Simulation summary

Within r2SCAN, the Ir_Y defect in YAG garnet is found to have a nearest-neighbor Ir-O distance (charge state +2) of 2.15 Å, an Ir displacement from the ideal lattice site, charge state +2 of 0.01 Å, a nearest-neighbor Ir-O distance (charge state -1) of 2.05 Å, an Ir displacement from the ideal lattice site, charge state -1 of 0.95 Å, a nearest-neighbor Ir-O distance (charge state -2) of 2.07 Å and an Ir displacement from the ideal lattice site, charge state -2 of 1.04 Å.
A large monolayer island on the (0001) surface of Ti (P63/mmc) (unreconstructed, Wulff shape at 0 K from the close-packed steps (A and B in turn) and the open step along [1-100]) was studied in LDA on rescaled PBEsol geometries (remark: the same calculation in r2SCAN+rVV10 missed its lab check), where its island aspect ratio (maximum width/minimum width) equals 1.15, its fraction of the island perimeter formed by the alternating close-packed A and B steps equals 100 % and its fraction of the island perimeter made up of open steps along [1-100] equals 0.0 %.
Within RPBE//rev-vdW-DF2, the reaction Ni(acac)2(g) + 3/2 HCHO(g) → Ni(s) + 3 C2H2(g) + 11/2 CO(g) + 11/2 H2(g) (acac: acetylacetonate) (remark: this method missed its lab check, putting depositions too far uphill) is found to have an electronic reaction energy ΔEr of 12.15 eV, a free energy of reaction, ΔGr, at 200 °C and a partial pressure of 1 bar for each gas of 2.53 eV, a free energy of reaction, ΔGr, at 300 °C and a partial pressure of 1 bar for each gas of 0.87 eV and a free energy of reaction, ΔGr, at 400 °C and a partial pressure of 1 bar for each gas of -0.79 eV.
An O atom (neighbours Zn at 2.03 Å (which has 4 O), In at 2.10 Å (5 O), Zn at 2.17 Å (5 O), In at 2.17 Å (6 O); 3.36 Å from the defect) at an O vacancy (charge 0; the missing O was bonded to 2 In and 2 Zn; nearest metals Zn at 1.4 Å, In at 1.8 Å, Zn at 1.9 Å, In at 2.5 Å and In at 3.5 Å) in amorphous multicomponent oxide with In, Ga and Zn cations in a mole ratio of 2:1:3 (broadening of 1 eV, energy axis shifted so the ZnO peak matches experiment) was studied in r2SCAN with half a core hole (remark: such values missed their lab check; a learned potential made the glass), where its O K-edge onset energy (σ = 0.25 Mb) equals 531.30 eV, its O K-edge XAS intensity-weighted average energy (IWAE, 528–548 eV) equals 538.55 eV, its O K-edge XANES peak energy (peak 1 of 3) equals 533.4 eV, its E_peak (O K-edge XAS, 2nd of 3 peaks) equals 539.0 eV and its photon energy at the 3rd of 3 O K-edge absorption maxima equals 540.9 eV.
A C atom (bonded to 3 H and Al, and to Hf of the surface) of intact adsorbed AlHMe2 on hydroxylated m-HfO2(-111) with terminal and bridging OH coverages of 2.3 and 2.3 nm⁻² (coverage 0.76 × 10¹⁴ cm⁻²) was studied in HSE06 ΔSCF on r2SCAN+rVV10 geometries (remark: not checked against measurements; a bond of the surface opens), where its core-level C 1s binding-energy shift (relative to C bonded to 3 H and Al in gaseous AlHMe2) equals -1.38 eV.
Within PBEsol ΔSCF on r2SCAN+rVV10 geometries, a C atom (bonded to N and Al of the surface) of reacted CF2 (split into C (on Al and N) and 2 × F (on Al)) on AlN(0001) with 0.75 F per top-layer Al atom (coverage 1.00 × 10¹⁴ cm⁻²) (remark: its lab check passed, but had no case like this; the slab has an unscreened polarization field; the slab's own field lowers the top's lines by roughly 0.55 eV against the substrate's; other products may be lower; less sure, as electrons probably drifted into a level that the hole pulls down) is found to have a C 1s BE (vs. E_vac of the adsorbate-free surface, one-point calibration to experiment) of 292.80 eV.
Within HSE06, interstitial Si near the interface of SiO2 on Si(001) (model 3) (1.0 Å into the amorphous SiO2 from interface 1, bonded to 3 O at charge +2, bonded to 1 H + 3 Si at charge 0, Fermi level at the VBM of Si, against Si) (remark: one site in one model; includes a wider rearrangement of the stack; the defect moves or rebonds away from this site; not checked against measurements) is found to have a formation energy of the defect with charge q = 0 of 1.12 eV.
Within rev-vdW-DF2//r2SCAN+rVV10, the reaction O-SiH3* + MeNH2 → O-SiH2(NHMe)* + H2 (co-reactant's ligand exchange; following O-H* + SiH3(NiPr2) → O-SiH3* + HNiPr2; the grafted Si is bonded to one O of the surface) on low-cristobalite SiO2(101) carrying 4.9 single (Q³) SiOH groups per 100 Å² (slab area 1.63 nm² per cell) (remark: r2SCAN+rVV10 missed its lab check on barriers; a higher saddle may lie on the way) is found to have an E(TS) − E(adsorbed reactants) of 1.26 eV, a transition-state energy relative to the separated reactants of 0.37 eV and a reverse barrier height measured from the adsorbed product state of 1.26 eV.
The band of the bend of CH bonded to two C and two Mo (mixed with the C-C stretch of CH bonded to two C and two Mo; C-C stretch of CH bonded to two C and Mo; the 2nd highest in wavenumber of 7 such; one mode per cell) at the reacting site before the step C5H5* + H* → CpH (earlier: CpH dissociates at a bond to H) on pristine Mo(110) slab (supercell cross-section 1.1 nm²) was studied in r2SCAN+rVV10 (remark: not checked against measurements), where its IR intensity per cell with the field normal to the surface equals 0.0 km/mol.
Within HSE06+D3(BJ), an O vacancy near the interface of amorphous Al2O3 on monolayer MoS2 (5.3 Å into the amorphous Al2O3 from interface 2, at a site bonded to 3 Al, Fermi level at the VBM of monolayer MoS2, against O2 molecules) (remark: one site in one model; a nearby site is lower; a lower state of another sort isn't counted; not converged with the cell's size; a lower structure may be missing; not checked against measurements) is found to have a formation energy of the defect with charge q = +2 of 1.11 eV.
Within PBEsol on r2SCAN+rVV10 geometries, Ta on the Hf sublattice at the 180° domain boundary on (100) in polar orthorhombic HfO2 (Pca2_1, No. 29) (tetragonal order reversed, polar layers in registry, q = +1 e, defect site (0, 0, 0) referred to the non-polar parent cell, 1 defect / 51 Å² of wall) (remark: not checked against measurements; uncorrected for its images' field, which can attract the wall) is found to have a binding energy of the defect to the domain wall, positive for attraction of 0.075 eV and a magnitude of ΔE between the domains on either side of the wall of 0.002 eV.
The Tc_Ti defect in rutile titanium dioxide (spin-polarized, total moment 1 μB at charge state +2 and 2 μB at charge state +1) was studied in HSE06 (remark: depends on the cell's size; such energies were too low in their lab check), where its Eem for electron capture at q = +2 (vertical, if radiative) equals 1.07 eV and its vertical photoionization energy for electron emission from charge state +1 equals 2.91 eV.